First-principles data

Crystal, Symmetry, System, Method, Remark, Result
As2S2Se, -, "P_As center (site 2 of 2) in a sheet, 1/8 substitution", PBEsol, doubtful, ionization potential 5.53 eV
Y4ScAs5, I4/m, -, HSE06, -, DOS within ~0.4 eV of E_F 0.070 states/eV per atom
VRh, P4/mmm, -, HSE06, doubtful: it includes the strain energy of another functional's geometry, formation energy from the elements -0.46 eV atom⁻¹
Y3AsTe2, P-3m1, -, LDA, -, DOS within ~0.4 eV of E_F 0.508 states/eV per atom
LaRh2P2, P3221, "Rh_P[0] center, 30-atom cell, μ_i = μ_i(pure element)", SevenNet-0 (machine-learned potential), -, E_form 2.33 eV
monoclinic NbTe2, C2/m, "Mg_Nb center (site 2 of 2), 1/9 substitution", r2SCAN+D3(BJ)-ATM, -, DOS within ~0.4 eV of E_F 0.513 states/eV per atom
CaRu2As2, I4/mmm, "Ge_As center, 1/10 substitution", r2SCAN, -, DOS within ~0.4 eV of E_F 0.337 states/eV per atom
TaNiSi, P-62m, "As_Si center (next to 3 Ni and 6 Ta), x_As = 16.7%", WC, -, DOS within ~0.4 eV of E_F 0.705 states/eV per atom
quaternary Heusler MnRhCoSn, F-43m, -, PBEsol, -, cell volume per atom 14.0 Å³ per atom
Ba2IrNiO6, Fm-3m, "Cu substituting for Ni, 1 in 4", r2SCAN, -, substitution energy E_sub 1.29 eV
ZnAl2O4 spinel, Fd-3m, "P substituting for Zn, 1 in 8", r2SCAN+rVV10, -, net magnetic moment of the simulation cell (spin only) 1 Bohr magnetons; max. atomic spin moment m_s 0.241 Bohr magnetons
LaCuS2, P21/c, "Sb_S center (3-fold site), 1/16 substitution", PBEsol, -, substitution energy E_sub 2.61 eV
CdZn4S3Te2, Imm2, -, PBEsol, -, conduction-band effective mass 0.11 mₑ
SnSi3, P-4m2, "v_Si[0] center (next to 4 Si), 32-atom host supercell, Si-rich regime", PET-OMat-S (machine-learned potential), -, E_form 2.76 eV
Ca4ZnCu5Al2, Amm2, -, PBEsol, -, cell volume per atom 17.9 Å³ per atom
La3Cu4P4, Immm, "v_P[0] center (5-fold site), 33-atom cell, μ_i = μ_i(pure element)", LDA, doubtful: it includes the strain energy of another functional's geometry, E_form 3.28 eV